Calculations on the reaction Ru(tmm)(CO)3(g) + 4 HCOOH(g) → Ru(s) + 11 CO(g) + 7 H2(g) (tmm: trimethylenemethane) with rev-vdW-DF2 (remark: this method missed its lab check, putting depositions too far uphill) yield a ΔE_rxn (electronic) of 12.13 eV, a free energy change of the reaction at 200 °C, 1 bar of each gas of 1.56 eV, a free energy change of the reaction at 300 °C, 1 bar of each gas of -0.23 eV and a free energy change of the reaction at 400 °C, 1 bar of each gas of -2.04 eV.